Calculated properties

## amorphous InGaZnO4, Zn atom (bonded to 4 O; 3.00 Å from the defect) at an O vacancy holding one H (charge +1; as H on metal; the missing O was bonded to 3 In and 1 Zn; nearest metals Zn at 2.1 Å, In at 2.1 Å, In at 2.6 Å, In at 2.8 Å and Ga at 3.0 Å)
DFT-r2SCAN results
remark: such values missed their lab check; a learned potential made the glass; the structure isn't a minimum in HSE06
⁶⁷Zn quadrupole coupling C_Q (eQV_zz/h): -20.3 MHz
asymmetry parameter of the nuclear quadrupole interaction: 0.79

## a-InGaZnO (In:Ga:Zn = 5:1:3), Zn atom (bonded to 4 O at 1.92 to 2.10 Å), melt-quench model no. 3, without defects
r2SCAN with semicore states results
remark: such values missed their lab check; a learned potential made the glass
⁶⁷Zn quadrupole coupling C_Q (eQV_zz/h): -23.9 MHz

## a-InGaZnO (In:Ga:Zn = 5:1:6), Zn atom (bonded to 5 O; 3.93 Å from the defect) at interstitial H (charge -1; as a hydroxyl; nearest metals Zn at 2.4 Å, Ga at 2.5 Å, Zn at 2.6 Å, In at 2.8 Å and In at 3.0 Å)
LAK on r2SCAN geometries results
remark: such values missed their lab check; a learned potential made the glass; it may ionize in a larger cell; metals trap two of the electrons, and in HSE06 such forms are almost never as stable as charge +1
⁶⁷Zn quadrupole coupling C_Q (eQV_zz/h): -14.4 MHz

## a-InGaZnO (In:Ga:Zn = 1:3:6), Zn atom (bonded to 4 O at 1.92 to 2.01 Å), melt-quench model no. 4, without defects
LAK on r2SCAN geometries results
remark: such values missed their lab check; a learned potential made the glass
⁶⁷Zn quadrupole coupling C_Q (eQV_zz/h): -16.5 MHz

## a-InGaZnO (In:Ga:Zn = 2:1:2), Zn atom (bonded to 5 O at 1.96 to 2.29 Å), melt-quench model no. 1, without defects
r2SCAN with semicore states results
remark: such values missed their lab check; a learned potential made the glass
⁶⁷Zn quadrupole coupling C_Q (eQV_zz/h): -25.3 MHz

## amorphous In-Ga-Zn oxide (In:Ga:Zn = 1:1:2), Zn atom (bonded to 4 O; 4.00 Å from the defect) at an O vacancy holding two H (charge 0; as two H on metals; the missing O was bonded to 2 In and 2 Zn; nearest metals Zn at 1.8 Å, In at 2.2 Å, In at 2.4 Å, Zn at 3.0 Å and Ga at 3.4 Å)
HSE06 on r2SCAN geometries results
remark: such values missed their lab check; a learned potential made the glass
⁶⁷Zn quadrupole coupling C_Q (eQV_zz/h): -7.2 MHz

## a-In-Zn-O (cation ratio In:Zn = 1:3), Zn atom (bonded to 4 O; 3.19 Å from the defect) at an O vacancy holding two H (charge +2; as one H on metal and a hydroxyl; the missing O was bonded to 1 In and 3 Zn; nearest metals Zn at 1.9 Å, Zn at 1.9 Å, In at 2.4 Å, Zn at 2.5 Å and Zn at 3.0 Å)
LAK on r2SCAN geometries results
remark: such values missed their lab check; a learned potential made the glass
⁶⁷Zn quadrupole coupling C_Q (eQV_zz/h): -24.1 MHz

## a-InGaZnO (In:Ga:Zn = 3:1:1), Zn atom (bonded to 5 O; 3.35 Å from the defect) at an O vacancy (charge +2; the missing O was bonded to 2 In and 2 Zn; nearest metals In at 2.0 Å, Zn at 2.3 Å, Zn at 2.3 Å, In at 3.0 Å and Zn at 3.4 Å)
HSE06 on r2SCAN geometries results
remark: such values missed their lab check; a learned potential made the glass; includes a lasting rearrangement of the glass
⁶⁷Zn quadrupole coupling C_Q (eQV_zz/h): -15.1 MHz